DFT results

WC predicts that Pb2SnNb3O9 (space group Cmmm) (remark: doubtful: it includes the strain energy of another functional's geometry) has a formation enthalpy of -2.04 eV per atom.

LDA predicts that trigonal TiVS2 (space group P-31m, #162) (remark: doubtful: it includes the strain energy of another functional's geometry) has a formation enthalpy of -1.42 eV per atom.

r2SCAN predicts that tetragonal MgZn2HgSe4 (space group I-4, #82) has a formation enthalpy of -0.84 eV per atom.

PBEsol gives orthorhombic Sc2LiAgSe4 (space group Ima2, #46) a formation enthalpy of -1.31 eV per atom.

optPBE-vdW predicts that trigonal ScGe2SbTe5 (space group P3m1, #156) has a formation enthalpy of -0.41 eV per atom.

r2SCAN gives rhombohedral Ga3AlBP5 (space group R3m, #160) a formation enthalpy of -0.39 eV per atom.

r2SCAN predicts that monoclinic Ni3Pt2Ag (space group Cm, #8) (remark: doubtful: it includes the strain energy of another functional's geometry) has a formation enthalpy of 0.06 eV per atom.

r2SCAN gives rhombohedral CdHg2Zn2S5 (space group R3m, #160) a formation enthalpy of -0.59 eV per atom.